DFT results

Randomly placed Cl atoms on Si sites in TiSi2 (Fddd) (11.9 per 100 lattice sites, or 18% of the Si sites) was studied in PBEsol, where its smallest nearest-neighbour separation between chlorine atoms equals 2.71 Å, its shortest Cl–Ti distance equals 2.30 Å, its shortest Cl–Si distance equals 2.41 Å, its smallest nearest-neighbour separation between titanium atoms equals 2.92 Å, its shortest Ti–Si distance equals 2.43 Å and its smallest nearest-neighbour separation between silicon atoms equals 2.27 Å.

Cl randomly substituted for Si in rhodium silicide (Pnma) (c = 6.0/100 per lattice site, or 12% relative to Si sites only) was studied in PBEsol (remark: a cell changed shape, which a film might not allow), where its smallest nearest-neighbour separation between chlorine atoms equals 2.90 Å, its shortest Cl–Si distance equals 2.82 Å, its shortest Cl–Rh distance equals 2.34 Å, its smallest nearest-neighbour separation between silicon atoms equals 2.59 Å, its shortest Si–Rh distance equals 2.28 Å and its smallest nearest-neighbour separation between rhodium atoms equals 2.71 Å.

Randomly placed Cl atoms on W sites in W (Im-3m) (3.0 per 100 lattice sites) was studied in PBEsol, where its smallest nearest-neighbour separation between chlorine atoms equals 2.49 Å, its shortest Cl–W distance equals 2.29 Å and its smallest nearest-neighbour separation between tungsten atoms equals 2.63 Å.